Simulation summary

amorphous P0.6Ti0.4O2.3 on GaN
functional: r2SCAN meta-GGA
remark: a learned potential made the glass
density ρ of the insulating film: 2.350 g/cm3
relative permittivity of the insulating film at optical frequencies: 2.706